Computed values

crystal & case & method & remark & O 1s core-level binding energy shift relative to the O average in the defect-free film [eV] \\
\hline
a-In–Ga–Zn–O with cation ratio In:Ga:Zn = 1:2:1 & O atom (neighbours Ga at 1.88 Å (which has 4 O), Zn at 2.03 Å (4 O), Zn at 2.05 Å (4 O); 3.58 Å from the defect) at an O vacancy (charge +2; the missing O was bonded to 1 In and 2 Ga; nearest metals In at 1.8 Å, Ga at 2.1 Å, Ga at 2.9 Å, Zn at 3.2 Å and Ga at 3.3 Å) & HSE06 ΔSCF on r2SCAN geometries & not checked against measurements; a learned potential made the glass; without the cell's charged background, about 0.2 eV higher per unit of positive charge & 0.53 \\